Simulation summary

According to PET-OMat-S (machine-learned potential), Rb3KI4 in Cmmm has a Voigt–Reuss–Hill shear modulus of 4.76 GPa, a Hill-averaged Young's modulus of 12.28 GPa, a ν_VRH of 0.290, an isotropic aggregate VP of 2.219 km/s, a polycrystalline shear wave velocity of 1.207 km/s and an elastic-constant Debye temperature TD of 108.1 K.

According to PET-OMat-S (machine-learned potential), rhombohedral In4GaAsP4 in R3m has a Voigt–Reuss–Hill shear modulus of 31.36 GPa, a Hill-averaged Young's modulus of 79.68 GPa, an elastic stiffness constant C11 of 103.8 GPa, an elastic stiffness constant C12 of 37.12 GPa, an elastic stiffness constant C13 of 30.27 GPa and an elastic stiffness constant C33 of 118.2 GPa.

At the GGA-PBEsol level, geikielite (MgTiO3) shows a Voigt–Reuss–Hill shear modulus of 89.96 GPa, a Hill-averaged Young's modulus of 230.4 GPa, an elastic stiffness constant C11 of 331.4 GPa, an elastic stiffness constant C12 of 144.7 GPa, an elastic stiffness constant C13 of 93.51 GPa and an elastic stiffness constant C33 of 270.7 GPa.

According to PET-MAD-S 1.6 (machine-learned potential), monoclinic GaSc2Al2N5 in C2 has a Voigt–Reuss–Hill shear modulus of 75.02 GPa, a Hill-averaged Young's modulus of 196.7 GPa, a Γ-point frequency of the computational cell's topmost phonon branch of 708.1 1/cm, a ΔE_mix vs. I-4 GaAl4N5 and I-4 GaSc4N5 of 39.88 meV per atom, a ν_VRH of 0.311 and an isotropic aggregate VP of 8.393 km/s.